Q: What does PBEsol+DMFT give for Sb substituting for Se (site 1 of 2) in MnSe (R-3m) (1 in 12) (remark: not the ground state)?
A: The maximum dynamically screened moment of a d shell in the paramagnetic state is 4.202 Bohr magnetons and the maximum short-time (τ = 0) d-shell moment is 4.272 Bohr magnetons.

Task: estimate the r²SCAN+SOC result for Sb substituting for Bi (3-fold site) in Bi4As3 (R-3m) (1 in 16) (remark: doubtful: the cells may differ in a second way, such as a distortion that only some of them made, so their differences needn't come from the stated change).
Answer: DOS within ~0.4 eV of EF 0.434 states/eV per atom

Task: estimate the hybrid DFT (HSE06) result for the (110) surface plane of BaPo (barium polonide) (#225) (film thickness 10.0 Å).
Answer: surface energy per unit area 0.47 J/m^2

Q: What does vdW-DF-cx give for nickel-site platinum in Ni3In2Se2 shandite (1 in every 12 substituted)?
A: The DOS within ~0.4 eV of EF is 0.519 states/eV per atom.

Q: What does DFT (PBEsol) give for a neutral nickel-site vacancy in Co2PdNi (#187) (cell size N_atoms = 36) (remark: doubtful)?
A: The net magnetic moment of the simulation cell (spin only) is 39.74 Bohr magnetons.

Q: What does rVV10 give for a two-dimensional (2D) nanosheet of MnFeS2 (#115) (1-layer) (remark: doubtful)?
A: The total magnetic moment per atom is 0.25 μ_B/atom.

Q: What does DFT-LDA give for a neutral phosphorus-site vacancy (site 3 of 4) in In2Ga5P4As3 (#8) (28-atom supercell, elemental reference states) (remark: doubtful: it includes the strain energy of another functional's geometry)?
A: The E_form is 3.56 eV.

Q: What does DFT (PBEsol) give for the (110) surface plane of In2NAs (#26) (film thickness 13.5 Å)?
A: The electron affinity χ is 4.66 eV.